Simulation summary

Calculations on a full inhibitor layer of trimethoxy(propyl)silane (bound by Si(nPr)(OMe)3 + H* → SiC5H13O2* + CH4O) on Cu2O(100) with bridging OH at an areal density of 5.6/nm², standing in for copper's native oxide (1.43 nm² slab cell, inhibitor loading 2.1 molecules/nm²) with r2SCAN+rVV10 (remark: this layer may not form) yield a mean length of the Si-O bonds to the surface of 1.62 Å, a mean Bader charge of a molecule's largest adsorbed fragment of 0.80 e and a change in the cell's dipole moment from the uninhibited surface (positive if its positive end points outward) of 0.44 e Å.
Calculations on the reaction Ru(EtCp)2* → Ru(EtCp)* + (EtCp)* on Al-terminated RuAl(100) with rev-vdW-DF2 (remark: this method puts whole depositions too far uphill) yield a reaction energy (each species adsorbed separately) of -1.85 eV.
With ωB97M-V/SMD//B3LYP-D4, we obtain for aqueous-phase Si–O bond cleavage by H2O in a Si(OSiH3)(CH3)2-OSiH3 cluster model of low-k organosilicate glass (associative reaction in pure water with 3 more waters included explicitly) (remark: this method missed its lab check) a Gibbs energy barrier at 25 °C (largest rise from the reactants or any minimum reached first) of 129.4 kJ/mol and a log10 of the Eyring rate per bond in s⁻¹ (25 °C, in pure water) of -9.9.
With r²SCAN, we obtain for Ta at the Σ3 (112)[1-10] symmetric tilt grain boundary in fcc Cu (substituting for Cu on the boundary plane, one solute atom per 0.63 nm²) (remark: this method missed its lab check) a segregation energy from a substitutional site in bulk Cu (negative if bound) of -0.03 eV.
Calculations on a surface Hf atom (bonded to 6 O, and to O of the adsorbate; 1.3 Å below the adsorbate-free surface's top heavy atom) beside intact adsorbed MeOH on bare (-111) surface of monoclinic HfO2 (coverage = 0.76/nm2) with r2SCAN ΔSCF on r2SCAN+rVV10 geometries (remark: its lab check passed, but had no case like this; its calibration, in a metal, may not carry over; less sure for a transition metal in a compound) yield a core-level Hf 4f7/2 binding energy (from the vacuum level of the adsorbate-free surface, calibrated to one measured line) of 21.65 eV.
Calculations on the etch step (*Ge)3GeH + H2O(g) → (*Ge)3Ge(OH) + H2(g) (H2O replacing H) on Ge(111):H (1 H per top Ge) (in-plane cell area of 1.25 nm²) with r2SCAN+rVV10 (remark: its k-points omit Γ, so the gap may be too wide) yield a lowest unoccupied level of the slab (after the step, with any gaseous product gone, relative to vacuum) of -3.27 eV.
With PBE0-D3(BJ)//ωB97X-D3(BJ), we obtain for the gas-phase dissociative electron attachment e⁻ + nHexNH2 → CH3CH2CH2CH2CH2CH2⁻ + NH2 (parent molecule: hexylamine) (remark: not checked against measurements) a thermochemical threshold energy at 0 K of 3.62 eV.
Calculations on the 70° asymmetric grain boundary (10 -6 -4 1)/(8 -6 -2 -9) containing C solute atoms in close-packed hexagonal Ru (lowest-energy solute arrangement identified, 7.94 per nm²) with r²SCAN (remark: not checked against measurements; the solute changed the boundary's structure) yield a segregation energy from its most stable site in bulk Ru (negative if bound) (mean per solute atom) of -1.40 eV.
With GGA-PBEsol, we obtain for polar orthorhombic (Pca21) ZrO2 with Gd on 12.5% of the cation sites and Ta on 12.5% of the cation sites (no applied stress, one quasirandom Zr24Gd4Ta4O64 supercell, lowest-energy route found for polarity inversion of 32 f.u., path unconstrained) (remark: not checked against measurements; the saddle is unconfirmed) a switching barrier of 13.8 meV per formula unit.
Calculations on H loss from adsorbed CNH2 to give CNH* and H* on β-Mo2N(001) with Mo/N termination with harmonic transition-state theory on rev-vdW-DF2 (remark: this method missed its lab check on barriers; the program warned about an electronic state) yield a log10 of the backward rate constant in s⁻¹ (300 °C, per site at unit coverages) of 1.0.
Calculations on interstitial F in amorphous Ga-Zn oxide (Ga:Zn = 1:5) (at a site where it rests at charge -1 as a fluoride ion, with F bonded to Zn at 1.98 Å, Zn at 2.08 Å, Fermi level at the conduction band minimum, against ½F2) with DD-PBE0 (remark: a learned potential made the glass; not checked against measurements; one site in one model) yield a formation energy (charge -1) of -3.62 eV.
With transition-state theory with Eckart tunneling on PW6B95-D3(BJ)//ωB97X-D3(BJ), we obtain for the vapor-phase exchange reaction of NbCl5 with SiH3N(CH3)2 yielding Nb(N(CH3)2)Cl4 and SiH3Cl (remark: not checked against measurements) a log10 of the rate constant in cm³ molecule⁻¹ s⁻¹ (100 °C, high-pressure limit) of -18.2, a log10 of the rate constant in cm³ molecule⁻¹ s⁻¹ (200 °C, high-pressure limit) of -17.7, a log10 of the rate constant in cm³ molecule⁻¹ s⁻¹ (300 °C, high-pressure limit) of -17.4 and a log10 of the rate constant in cm³ molecule⁻¹ s⁻¹ (400 °C, high-pressure limit) of -17.1.
Calculations on Ca on Au's site at the intrinsic stacking fault on (111) in Au in Fm-3m with r2SCAN (VASP) (remark: not checked against measurements) yield a segregation energy (on the site nearest the fault plane, negative if bound) of -0.044 eV.
With a collision-limit estimate on ωB97M(2)//PBE0-D3(BJ), we obtain for the gas-phase reaction Ti(OH)3 → Ti(OH)2 + OH (remark: not checked against measurements) a log10 of an upper bound on the high-pressure rate constant in s⁻¹ (200 °C) of -37.7, a log10 of an upper bound on the high-pressure rate constant in s⁻¹ (300 °C) of -28.2 and a log10 of an upper bound on the high-pressure rate constant in s⁻¹ (400 °C) of -21.6.
Calculations on YCp3 adsorbed on hydroxylated α-Al2O3(0001), with 15.3 bridging OH per nm² (non-dissociative adsorption, θ = 0.73 nm⁻²) with HSE06-D3//r2SCAN+rVV10 (remark: not checked against measurements) yield an adsorption energy (negative if bound) of -1.11 eV.
Calculations on Ti on Ga's site at the threading screw (c-type) dislocation in GaN in P63mc (Burgers vector [0001], line along [0001], lowest core structure found, one defect per 10.4 Å of line) with r²SCAN (remark: this method missed its lab check in Si) yield a binding energy to the dislocation (positive if they attract, Fermi level 1.02 eV above the valence band) of 0.95 eV and a binding energy to the dislocation (positive if they attract, Fermi level 2.25 eV above the valence band) of 1.01 eV.
With transition-state theory on optB88-vdW//r2SCAN+rVV10 (no better than guessing on published processes), we obtain for the initial uptake of MoCl5 after the inhibitor trimethylamine (100 Pa; a full layer wherever it stays) on bare W(110) surface versus an amorphous Si3N4 surface with 4.3 NH2 per nm² and 4.3 NH per nm² (partial pressure of the precursor: 10 Pa) (remark: r2SCAN+rVV10 missed its lab check on sticking probabilities; first steps on ideal surfaces, not a film's selectivity; one patch of a glass that a learned potential made; the slab has a lower form; this approach missed its lab check on selectivity; uptake on Si3N4 may be too high; uptake on W(110) is rough) a log10 of the uptake rate on W(110) over that on Si3N4 (250 °C) of 0.0, a log10 of the uptake rate on W(110) over that on Si3N4 (400 °C) of 0.0 and a log10 of the uptake rate on W(110) over that on Si3N4 (550 °C) of 0.4.
With rev-vdW-DF2, we obtain for Mg_Ga in free-standing monolayer GaSe a most stable charge with Fermi level in mid gap of -1 e.
With r2SCAN+rVV10, we obtain for the reaction Si-C + NH3 → Si-NH2 + H-C of one molecule with one Si-C bond in amorphous Si40C44H60 (SiC:H, [H] = 42 at.%) (mean from a sample of 3 typical bonds) (remark: barely checked against measurements; the glass is a bond-switching model; probably about 0.2 eV too low, to judge by coupled cluster on molecules) a transition-state energy (relative to the free gas and the empty glass) of 3.65 eV and an activation barrier (from the molecule's lowest state beside the bond) of 3.16 eV.
With a mean-field microkinetic model on RPBE//rev-vdW-DF2 (worse than guessing on published processes), we obtain for an AB-type thermal ALD process (A = [RhCl(PF3)2]2, B = Si2H6) for RhSi on Si-terminated RhSi(011) in the MnP structure (lattice constants b < a < c) (doses: 10 Pa for 2 s then 100 Pa for 10 s, with 5 s purges) (remark: this model missed its lab check; growth from the precursor alone may be false; some by-products' volatility is assumed; saturation is unsure, as dense layers rebuild the surface; no growth of RhSi; that may be false, as this functional puts deposition too far uphill) a net Rh growth per cycle (200 °C) of 0.00 atoms/nm² and a net Si growth per cycle (200 °C) of 0.00 atoms/nm².
With ωB97M-V//ωB97X-D3(BJ), we obtain for gaseous HfCl3(OH) (name: trichloro(hydroxo)hafnium) a change in the cation's energy on relaxing from the neutral's geometry of -0.62 eV.
Calculations on an O atom (bonded to C) of intact adsorbed COS on bare Rh(111) (coverage 1.01 per nm²) with PBEsol ΔSCF on r2SCAN+rVV10 geometries (remark: not checked against measurements; at best metastable, as a reacted form is lower) yield a core-level O 1s binding-energy shift (relative to O bonded to C in gaseous COS, after adding the adsorbate-free surface's work function) of -2.60 eV.
Calculations on an arsenic-for-oxygen substitution in α-quartz SiO2 (net spin moment: 0 μB for charge +1, 1 μB for charge 0) with DD-r2SCAN (remark: the spin is unsure; a lower electronic state was found; a lower state was found) yield a transition level above valence band (+1/0) of 3.94 eV and a transition level below conduction band (+1/0) of 6.64 eV.
With PBEsol + Boltzmann transport with a constant mean free path, we obtain for β-Ta2H in C222 (r2SCAN structure, axes a < b < c) (remark: not checked against measurements) a transverse orbital magnetoresistance Δρ/ρ (averaged over three axes, with field times mean free path at 100 T nm) of 0.48 %, a transverse orbital magnetoresistance Δρ/ρ (averaged over three axes, with field times mean free path at 1000 T nm) of 18 %, a longitudinal orbital magnetoresistance Δρ/ρ (averaged over three axes, with field times mean free path at 100 T nm) of 0.17 % and a longitudinal orbital magnetoresistance Δρ/ρ (averaged over three axes, with field times mean free path at 1000 T nm) of 7.3 %.